Simulation summary

| Compound | Case | Theory | Remark | Optical (vertical) transition level ε_opt(-1→0) with respect to the valence band maximum of amorphous InGaZnO4 [eV] | Franck-Condon relaxation energy in charge state 0 after the vertical transition from -1 [eV] | ΔQ = (Σ mi ΔR_i²)^½ between charge states 0 and -1 [amu^½ Å] |
|---|---|---|---|---|---|---|
| extra H atom at an interstitial site near the amorphous SiO2/amorphous InGaZnO4 interface | 0.3 Å into the amorphous SiO2 from interface 2, bonded to 1 O at charge +1, bonded to 1 In + 1 Zn at charge -1 | DFT-HSE06 | one site in one model; one charge is only metastable; the H stays a proton, with its electrons on the stack's own atoms; a charge may be bound only by the small cell; this method missed its lab check; includes rebonding | 0.10 | 3.26 | 10.9 |